Calculated properties

ZrSeS2 (P21/m) by DFT-HSE06 → calculated direct band gap 1.34 eV
CdSbO2Cl (Cmcm) by DFT-r2SCAN → calculated direct band gap 2.44 eV
TlAgF6 (P-1) by DFT-r2SCAN → calculated direct band gap 1.57 eV
RbLi3BeO3 (P21) by DFT-HSE06 → calculated direct band gap 6.14 eV
K3YIr2O9 (P-3m1) by DFT-r2SCAN → calculated direct band gap 0.56 eV
Ba2FeOsO6 (Fm-3m) by r2SCAN+U → calculated direct band gap 0.95 eV
rhodochrosite (MnCO3) (R-3c) by DFT-HSE06 → calculated direct band gap 5.53 eV
LiAcSiO4 (Pbcn) by DFT-HSE06 → calculated direct band gap 6.48 eV, volumetric mass density 6.22 g/cc, formation energy ΔEcp relative to the most competing phases 38 meV atom⁻¹
Ca4FeO5 (R-3m) by r2SCAN+U → calculated direct band gap 2.89 eV
Li4Ti3O8 (C2) by DFT-HSE06 → calculated direct band gap 4.14 eV
Cs2SnO2F2 (I4/mmm) by DFT-HSE06 → calculated direct band gap 3.47 eV
PbCdF6 (R-3) by DFT-HSE06 → calculated direct band gap 3.86 eV